Calculated properties

Compound & Space group & System & Functional & Remark & Work function Φ [eV] & measured \\
\hline
VRuN(100) & No. 119 & d_slab = 8.1 Å & DFT (PBE) & - & 4.19 & - \\
TiMo(010) & No. 65 & d_slab = 9.3 Å & DFT-LDA & - & 4.90 & - \\
HfTiCSi(100) & No. 31 & d_slab = 6.1 Å & DFT (PBEsol) & - & 3.20 & - \\
Nb2WCN2(11-20) & No. 156 & d_slab = 4.4 Å & r2SCAN meta-GGA & - & 4.04 & - \\
Pt2STe & R3m & sheet, 3 layers & DFT-LDA & doubtful & 4.77 & - \\
FeB-type HfSi & Pnma & (100) surface, 13.6 Å film & DFT (PBEsol) & - & 2.83 & - \\
ordered Cs0.5Rb0.5 & - & (010)-oriented film, ~13 Å thick, indexed on the ordered crystal's axes, outermost Cs replaced by Na & DFT (PBEsol) & - & 2.32 & - \\
dhcp aluminum(10-10) & - & d_slab = 9.9 Å & DFT (PBE) & - & 4.10 & Al (Fm-3m): work function = 4.25 eV (clean surface in vacuum) \\
TiGeSi(001) & No. 15 & d_slab = 4.3 Å & DFT-LDA & - & 4.19 & - \\
LiZn3(0001) & No. 194 & d_slab = 4.4 Å & DFT (PBEsol) & - & 3.86 & - \\
sodium hydroxide & - & P_O defect in a sheet, 25% P substitution & DFT (PBEsol) & doubtful & 4.62 & - \\
cobalt(111) & No. 227 & d_slab = 13.2 Å & DFT (PBE) & - & 4.98 & Co (phase not stated): work function = 5 eV (clean surface in vacuum) \\
MnP-type palladium monogermanide(010) & No. 62 & d_slab = 7.1 Å & optB88-vdW & - & 4.56 & - \\
monoclinic tungsten diphosphide(100) & - & d_slab = 14.9 Å & DFT-LDA & - & 4.90 & - \\
WCrSi4(100) & No. 12 & d_slab = 15.3 Å & DFT (PBEsol) & doubtful & 4.39 & - \\
ordered W0.6Mo0.4(010) & No. 69 & d_slab = 8.9 Å & optB88-vdW & - & 4.89 & - \\
LiHg3(0001) & No. 194 & d_slab = 9.4 Å & optB86b-vdW & - & 4.21 & - \\
half-Heusler TaFeSb & F-43m & (110) surface, 14.7 Å film & WC & doubtful & 4.04 & - \\
LiAl3(100) & No. 139 & d_slab = 8.1 Å & PW91 & - & 4.00 & - \\
Fe2AsCl & No. 99 & nanosheet, 2 layers thick & DFT-LDA & doubtful & 4.83 & - \\
Ta3CN2(010) & No. 38 & d_slab = 13.7 Å & DFT-LDA & - & 4.48 & - \\
Ce2O3 & - & (0001) film, about 12 Å thick, with S for the outermost O & DFT (PBEsol) & - & 5.46 & - \\
orthorhombic platinum silicide(100) & No. 62 & d_slab = 11.2 Å & DFT (PBEsol) & - & 5.07 & PtSi (Pnma): work function = 5.4 eV (approximate mid-value of reported values) \\
MoFePtNi(110) & No. 99 & d_slab = 7.6 Å & DFT (PBE) & - & 4.66 & - \\